Crystal; Theory; Remark; Schottky barrier height for holes [eV]
Tl in contact with amorphous Al2O3; r²SCAN with HSE06 band edges; "a learned potential made the glass; doubtful"; 4.59
Pt3Tl in contact with amorphous SiO2; r²SCAN with HSE06 band edges; "a learned potential made the glass; doubtful"; 4.97